Task: estimate the r²SCAN result for a •Al≡N3 dangling bond with an added H, near the interface of Si3N4 on polar-face Al0.25Ga0.75N (0.7 Å into the Al0.25Ga0.75N from interface 1, the metal face, (0001), of Al0.25Ga0.75N against Si3N4) (remark: one site in one model; shallow levels aren't counted; a lower structure may be missing; a form with H as a separate proton is probably lower).
Answer: sole stable charge state within the Al0.25Ga0.75N band gap 0.00 e